Simulation summary

Formula  Space group  System  Functional  Remark  Substitution energy E_sub [eV]
indium(III) antimonide  -  Mg_In defect, 1 in every 16 substituted  MACE-MPA-0 (machine-learned potential)  -  -0.28
ZrSiC2  R3m  Ga_Si defect, 1 in every 7 substituted  MACE-MPA-0+D3(BJ) (machine-learned potential)  -  0.51
MgGa2GeN4  Pmm2  Bi_Ge defect, (001) biaxial strain ε_∥ = +2% (ordered-cell indexing), 1 of 4 sublattice sites  DFT (PBE)  doubtful: it includes the strain energy of another functional's geometry  3.66
ScInGa2O6  R3  Cd_In defect, 1 in every 4 substituted  DFT (PBE)  -  2.95
Mo3WS4Se4  R3m  P_Se defect (next to 3 Mo), 1 in every 8 substituted  SevenNet-l3i5+D3(BJ) (machine-learned potential)  -  0.55
In2AlAs3  P3m1  Si_As defect (site 5 of 6), 1 in every 24 substituted  r²SCAN+rVV10  doubtful: it includes the strain energy of another functional's geometry  1.66
beta-tin silicon  I41/amd  Mn_Si defect, 1 in every 32 substituted  DFT (PBE)  -  0.29
alpha-stannous oxide  P4/nmm  Sb_Sn defect, 1 in every 16 substituted  PET-OMat-S (machine-learned potential)  doubtful: it includes the strain energy of another functional's geometry  1.02
Cd4Hg2SSe5  P3m1  Cl_Se defect (site 5 of 5), 1 in every 15 substituted  DFT (PBE)  doubtful: it includes the strain energy of another functional's geometry  -0.26
GeSi5  P-1  Al substituting for Ge, 1 in 4  DFT (PBEsol)  doubtful: it includes the strain energy of another functional's geometry  0.81
Au2PbP2  Cmcm  Sn_P defect, 1 in every 12 substituted  r²SCAN+rVV10  doubtful: it includes the strain energy of another functional's geometry  1.00
Ni2In3  P-3m1  Sn substituting for In (6-fold site), 1 in 18  PET-MAD-S 1.6 (machine-learned potential)  -  0.17
Cu4InAu3Sn4  P4mm  Cd_Au defect (site 3 of 3), 1 in every 6 substituted  PBE+D3(BJ)  doubtful: it includes the strain energy of another functional's geometry  0.45
WGeSi  I4mm  Bi_Ge defect, 1 in every 9 substituted  rev-vdW-DF2  doubtful: it includes the strain energy of another functional's geometry  3.23
alpha-molybdenum diboride  -  C_B defect, 1 in every 16 substituted  optB88-vdW  doubtful: it includes the strain energy of another functional's geometry  1.89
SnGe2SeTe2  P3m1  Ga_Ge defect (3-fold site), 1 in every 8 substituted  SCAN  doubtful: it includes the strain energy of another functional's geometry  -0.09
HfZrSe4  P-3m1  I_Se defect (site 4 of 4), 1 in every 24 substituted  DFT (PBE)  doubtful: it includes the strain energy of another functional's geometry  0.35
InGa2N3  P3m1  Ge_Ga defect (site 3 of 4), 1 in every 12 substituted  DFT-LDA  doubtful: it includes the strain energy of another functional's geometry  1.68
Ge7Si  P3m1  Sb substituting for Si (site 2 of 2), 1 in 6  PET-OMAD-S (machine-learned potential)  -  0.64
GaAl3N4  P-43m  Pb_Al defect, 1 in every 12 substituted  PET-OMat-S+D3(BJ) (machine-learned potential)  -  5.84
GeSi3C3Sn  P3m1  Ga_Ge defect, 1 in every 4 substituted  DFT-LDA  -  -0.23
PtPdSi  I-4m2  Au substituting for Pt, 1 in 8  MACE-MPA-0 (machine-learned potential)  doubtful  1.36
ZrTiN2  R-3m  Sn_Ti defect, 1 in every 7 substituted  r2SCAN meta-GGA  doubtful: it includes the strain energy of another functional's geometry  6.36
MgCdZn4O6  P1  Ga_Zn defect (site 4 of 4), 1 in every 8 substituted  r2SCAN meta-GGA  -  -0.03